First-principles data

According to DD-RSH-CAM, rhombohedral Sc2S3 (scandium(III) sulfide) in R-3 (at 0.5 GPa) has a theoretical electronic band gap of 2.82 eV. Experiment gives Sc2S3 (Fddd) at ambient pressure a band gap of 2.8 eV.